Within DFT (LDA), ScInBN3 [P3m1, no. 156] is found to have a V/N of 9.6 Å3/atom.

Within MACE-MPA-0 (machine-learned potential), TaTiRu2 [P4/mmm] is found to have a V/N of 15.2 Å3/atom.